| Crystal | Case | Theory | min. Rh-Rh bond distance [Å] | max. Rh-Rh bond distance [Å] | Substrate–adsorbate bond distance d(Rh–Cl) [Å] |
|---|---|---|---|---|---|
| bare (111)-oriented rhodium surface | surface Rh atom (bonded to 9 Rh, and to Cl of the adsorbate; level with the adsorbate-free surface's top heavy atom; one of 6 alike) beside intact adsorbed TiCl4, surface coverage 1.01 nm⁻² | r2SCAN+rVV10 | 2.63 | 2.73 | 2.56 |